Task: estimate the r2SCAN result for La₃Ni₂B₂N₃ in I4/mmm.
Answer: √⟨u_c²⟩ of N at 298 K 0.080 Å and rms thermal displacement of N atoms normal to the c axis at 298 K 0.087 Å